Task: estimate the r2SCAN result for MoIr₅ (No. 65) (pressure: 16 GPa).
Answer: longest distance from Ir to its first shell of neighbours 2.776 Å and change in volume -3.947 %